{"formula": "cubic Mn2CdS4", "sg": "Fd-3m", "xc": "PW91", "remark": "not the ground state", "DOS within ~0.4 eV of E_F [states/eV per atom]": 0.471, "degree of spin polarisation around E_F [%]": 78.63, "maximum atom-resolved spin moment [μ_B]": 3.804}
{"formula": "HfCoSi", "sg": "F-43m", "xc": "DFT-PBE", "a-axis lattice constant [Å]": 5.786, "crystal density [g cm⁻³]": 9.106, "mean nearest-neighbour distance [Å]": 2.505, "minimum nearest-neighbour distance [Å]": 2.505}
{"formula": "trigonal Mg3S2Se", "sg": "P-3m1", "case": "P atom occupying a Se lattice site, substituted fraction x = 1/4", "xc": "WC", "remark": "doubtful: it includes the strain energy of another functional's geometry", "substitution energy E_sub [eV]": 2.44}
{"formula": "orthorhombic Sc2YN3", "sg": "Pmmm", "case": "neutral Y antisite on the Sc site (site 2 of 3), 24 atoms/cell", "xc": "DFT-PBEsol", "calculated HOMO-LUMO gap [eV]": 0.000}
{"formula": "ScSe", "case": "(110) film, about 12 Å thick", "xc": "DFT (LDA)", "workfunction [eV]": 3.45}
{"formula": "Ag9Au5", "sg": "P3m1", "case": "Hg substituting for Au (site 4 of 5), 20% Hg", "xc": "WC", "remark": "doubtful", "DOS within ~0.4 eV of E_F [states/eV per atom]": 0.283}
{"formula": "brookite TiO2", "case": "(010)-oriented surface, thickness t = 13.9 Å", "xc": "DFT-PBE", "mean nearest-neighbour distance [Å]": 1.878, "film thickness (nucleus to nucleus) [Å]": 13.50, "minimum nearest-neighbour distance [Å]": 1.792}
{"formula": "orthorhombic SnGe3O8", "sg": "C222", "xc": "DFT-PBEsol", "mean high-frequency relative permittivity": 4.134, "long-wavelength index of refraction (isotropic average)": 2.033}